Simulation summary

Calculations on a surface Ru atom (bonded to O and 9 Ru, and to Cl of the adsorbate; 1.1 Å below the adsorbate-free surface's top heavy atom; one of 2 alike) beside intact adsorbed MoCl5 on Ru(0001), with a quarter layer of O in hcp hollows (2×2) (coverage 0.99 per nm²) with PBEsol ΔSCF on r2SCAN+rVV10 geometries (remark: its lab check passed, but had no case like this; at best metastable, as a reacted form is lower) yield a core-level Ru 3d5/2 binding energy (from the Fermi level, calibrated to one measured line) of 280.15 eV and a core-level Ru 3d5/2 binding-energy shift (relative to the substrate's own line) of 0.16 eV.